MoH₂ (Fm3̄m, no. 225) by anisotropic Eliashberg theory in r²SCAN -> anisotropic Eliashberg Tc (r2SCAN) 12.6 K